First-principles data

When Au2CdSnTe4 (I-42m) is calculated with HSE06 hybrid DFT, the density of states within about 0.2 eV of the Fermi level is 0.019 states/eV per atom.
When Hf4PtPd (P4/mmm) is calculated with SOGGA, the energy of formation is -0.64 eV/atom.
When MgSnTe2 (P3m1) is calculated with r2SCAN meta-GGA, the energy of formation is -0.61 eV/atom.
When Ni2Co3Pd (P-6m2) (-0.5% biaxial strain in the (11-20) plane) is calculated with vdW-DF-C09, the net moment is 1.14 μB/atom.
When Ba3MgO4 (Pmmm) is calculated with DFT (PBEsol), the hole mass (harmonic mean over directions) is 0.824 m_e.
We ran TPSS on NbRu5Al4 (P4/mmm) and found that its volume is 14.0 Å³/atom.
When InGaSbP (P4/nmm) (on the lattice of InGaSbAs) is calculated with r2SCAN meta-GGA, the mean distance to the nearest neighbour is 2.701 Å and the mean distance from the P site to its 10 nearest neighbours is 3.227 Å.
When Mg2C3 (C2/m) (+1.2% uniaxial strain along [001]) is calculated with HSE06 hybrid DFT, the lowest optical phonon at the zone centre (negative if imaginary) is 234.4 cm⁻¹.